Calculated properties

formula, space group, system, method, remark, result
exchange reaction HfH₃(CH₃O)(g) + SiH₄(g) → HfH₄(g) + SiH₃OCH₃(g), -, -, PW6B95-D3(BJ)//ωB97X-D3(BJ), not checked against measurements; the saddle lies below the separated products, ΔH‡(298 K) relative to separated reactants on the singlet surface 66.5 kJ/mol
free-standing graphene with a divacancy and a single Br atom, -, -, RPBE-D3(0) on r2SCAN+rVV10 geometries, "r2SCAN+rVV10 missed the one such barrier measured; bonds of the sheet break open; the atom probably desorbs more easily than it passes; partly strain, at r2SCAN+rVV10's lattice constant", activation barrier for migration from the landing site through the 2D layer 2.71 eV
rutile TiO2 with 3 B for Ti and 1 interstitial B in 16 formula units, -, "lowest arrangement found, stress-free, space group P1, the ideal rutile cell's axes a ≤ b", DFT (PBEsol), "not checked against measurements; the rutile cell can't hold a distortion that may lower it; the cell is polar, so this may be a frozen ferroelectric's response; undoped rutile TiO2 comes out much too soft; includes local shifts around the defects", ionic dipole moment per unit volume from formal charges 39.3 μC cm⁻²
hydrolytic cleavage of the germanium–silicon bond of the SiGe model compound Ge(OH)₃-SiH₃ facilitated by aqueous H₃PO₄, -, "direct mechanism with no adduct intermediate, 3 additional explicit waters, etchant concentration 1 mol/L", B3LYP-D4/C-PCM, this method missed its lab check; ωB97M-V's barriers for Ge and SiGe are far above those from measured etch rates, "Gibbs free energy rise ΔG (25 °C, between the two barrier-defining points of ωB97M-V) 188.0 kJ/mol"
"thermal ALD of Mo2N on Mo/N-terminated β-Mo2N(001) from MoBr4, then N2H4", -, "doses: 10 Pa for 2 s then 100 Pa for 10 s, with 5 s purges", a mean-field microkinetic model on rev-vdW-DF2 (worse than guessing on published processes), "this model missed its lab check; the model lacks some of a nitride's states, so a lack of growth may be false; growth from the precursor alone may be false; saturation is unsure, as dense layers rebuild the surface; by-products leave only because the model's crowding weakens their binding; unlimited, CVD-like growth from an endless supply of gas, off the film's composition", net growth per cycle of molybdenum at a deposition temperature of 400 °C 0.39 atoms/nm²; net growth per cycle of nitrogen at a deposition temperature of 400 °C 0.39 atoms/nm²
Si–O bond rupture in Si(OH)₃-OH on reaction with H₃PO₄ in aqueous medium, -, "no further explicit waters, etchant at 1 mol/L, associative path", DLPNO-CCSD(T)/CBS//B3LYP-D4 plus ωB97M-V/SMD solvation, this method missed its lab check; the change with temperature is unreliable, "log10 k (Eyring, per bond, k in s⁻¹, 80 °C, 1 M etchant) 1.8; log10 k (Eyring, per bond, k in s⁻¹, 160 °C, 1 M etchant) 2.2"
amorphous Ga-Zn mixed oxide with a molar Ga-to-Zn ratio of 5:1, -, "Ga atom (neighbours O at 1.90, 1.91, 1.95, 1.96 and 1.98 Å; nearest metal Ga at 2.81 Å; 2.91 Å from the defect) at an O vacancy holding one H (charge 0; as H on metal; the missing O was bonded to 3 Ga; nearest metals Ga at 1.5 Å, Ga at 2.9 Å, Ga at 3.1 Å, Ga at 3.2 Å and Ga at 3.3 Å)", HSE06 on r2SCAN geometries, not checked against measurements; a learned potential made the glass; this method's Ga and In couplings were 30 to 70% too small in two measured radicals; the isotropic part lacks core polarization; this form is never the stable one in HSE06, isotropic hyperfine parameter for ⁶⁹Ga 85.0 MHz; smallest-magnitude principal value of the ⁶⁹Ga hyperfine tensor 82.0 MHz; intermediate-magnitude principal component of the gallium-69 hyperfine interaction 82.0 MHz; largest-magnitude principal value of the ⁶⁹Ga hyperfine tensor 93.0 MHz
"CH₂CHCH₂* dissociation to CH₂CCH₂* + H* on the (100) face of Ni-terminated δ-Ni₂Si, axes chosen so that b < a < c, carrying 1.9 Cl per nm²", -, surface cell area 1.05 nm², optB88-vdW//rev-vdW-DF2, the same calculation in rev-vdW-DF2 missed its lab check on clean surfaces' barriers, "activation barrier relative to the adsorbed reactant 1.36 eV; transition-state energy relative to that on the clean surface, both referenced to the gas phase 0.07 eV"
the gas-phase oxidative addition CuCp + SiH2Cl2 → CuH(SiHCl2)Cp, -, -, ωB97X-D3(BJ), "a species has a lower, rearranged form; a species is a high-lying triplet, not what would really form", Cu Hirshfeld charge (product) 0.31 e
beta-Ga2O3, C2/m, "Al on Ga's site next to Li on Ga's site, charge 0, spin 1, on the Ga site with 4 O at a mean 1.84 Å and the Ga site with 6 O at a mean 2.00 Å, about C1 symmetry, nucleus: Ga with 4 O at 1.81 to 1.89 Å, 1.89 Å from the atom with the most spin", PBEsol on HSE06 geometries, the isotropic part lacks core polarization, isotropic hf interaction constant a of ⁶⁹Ga -35.6 MHz; anisotropic part (A∥ − a_iso)/2 of the ⁶⁹Ga hyperfine interaction 0.70 MHz
MeOH adsorbed on bare amorphous HfO2, -, "coverage 0.84 per nm², reacted: split into CH3O (on Hf) and H (on O), 1 O-H bond opened", rev-vdW-DF2//r2SCAN+rVV10, "not checked against measurements; one small patch, and a learned potential made the glass; other products may be lower", energy change on reactive adsorption of the gas-phase molecule (negative if exothermic) -2.09 eV
the reaction SiHCl3* → SiHCl2* + Cl* on Si-terminated NiSi2(111) precovered with 1.7 PF3 per nm², -, 1.15 nm² cell, harmonic transition-state theory on RPBE//rev-vdW-DF2, DFT didn't follow the whole path, "log10 of the reactive sticking coefficient at 300 °C, neglecting site blocking by the layer -12.4"
amorphous In-Zn mixed oxide with a molar In-to-Zn ratio of 1:2, -, "O atom (bonded to 2 In and 2 Zn; 3.00 Å from the defect) at an O vacancy holding one H (charge +1; as H on metal; the missing O was bonded to 5 Zn; nearest metals Zn at 1.9 Å, Zn at 2.0 Å, Zn at 2.1 Å, Zn at 2.4 Å and Zn at 2.5 Å)", HSE06 on r2SCAN geometries, such values missed their lab check; a learned potential made the glass, ¹⁷O NMR quadrupolar coupling parameter C_Q -3.34 MHz
aqueous [Fe(C2H8N2)2(H2O)2]²⁺, -, "octahedral, quintet, ligand bound by 4 amine N; ligand, in any protonation state: ethylenediamine", ωB97M-V/SMD//B3LYP-D4 with no outer waters, -, HOMO energy level (E_HOMO) -8.321 eV; ε_LUMO (orbital may be diffuse) 0.620 eV; implicit solvation energy -771.3 kJ/mol; electric dipole moment μ (centre-of-mass origin) 1.79 D
reaction Ni(CH2CHCH2)(Cp)* → Ni(cyclo[CCHCHCHCH])(CH2CHCH2)* + H* on Ni/Si-terminated NiSi(111) precovered with 3.5 CH3 per nm², -, surface cell area 1.16 nm², rev-vdW-DF2, "this method missed its lab check on clean surfaces' barriers; the barrier may be far too high, as the path may not begin at the reactant's lowest pose; the layer rearranges into a higher form than its reference, and a lower one may exist; it binds differently on the clean surface", "transition-state energy relative to that on the clean surface, both referenced to the gas phase 0.88 eV"
wurtzite aluminum nitride, -, "Ga_Al–Zn_Al complex, charge 0, spin 1/2, about Cs symmetry, nucleus: Al with 4 N at 1.87 to 1.90 Å, 1.9 Å from the atom with the most spin", DD-PBE0 on HSE06 geometries, -, ²⁷Al quadrupolar coupling constant 4.65 MHz; spin density integrated over the atom's Voronoi cell -0.003 electrons